Simulation summary

Crystal  System  Method  Remark  Result
(0001) surface of β-Si3N4 bearing 6.0 NH2 and 6.0 NH per nm², after 6.0 NH2 per nm² were replaced by F  1.50 nm² cell  rev-vdW-DF2//r2SCAN+rVV10  -  modification-induced vacuum level shift, measured against the potential deep inside the slab 1.98 eV
one N atom + pristine 1L-MoS2 (1H phase, no substrate)  -  RPBE-D3(0) on r2SCAN+rVV10 geometries  r2SCAN+rVV10 missed the one such barrier measured; bonds of the sheet break open; partly strain, at r2SCAN+rVV10's lattice constant  E_TS for permeation (relative to the free atom) 0.19 eV; energy relative to ½ N2 (at the transition state for passing through) 5.23 eV
the reaction CH3CH2CH2CH2* → CH3CH2CH2CH* + H* on Al/Ni-terminated NiAl(110)  -  rev-vdW-DF2  -  C-H bond length in the transition state (breaking bond) 1.81 Å; abs(ν_imag) at the TS, rigid slab 680 1/cm; q_Bader(ads) at the TS -0.92 e; ZPE correction to E_a,fwd -0.14 eV
amorphous SiO2 with 4.1 OH per nm²  etch step (*O)2Si(OH)2 + HF(g) + H2O(g) → (*O)2SiF(OH) + H2O(g) + H2O(g) (HF replacing OH, with H2O as the proton's relay), at a site where one Si atom starts bonded to O at 1.60, O at 1.63, O at 1.64, O at 1.64 Å, 1.45 nm² cell  r2SCAN+rVV10  this method missed its lab check on barriers; one patch of a glass that a learned potential made; one site of one small amorphous model; the surface is metastable, as it has a lower form  intrinsic barrier from the adsorbed state 0.58 eV; E_TS − E_separated reactants -0.83 eV; transition-state energy relative to the adsorbed products 0.35 eV; effective barrier including desorption, defined as the largest rise from any state to a later state 1.18 eV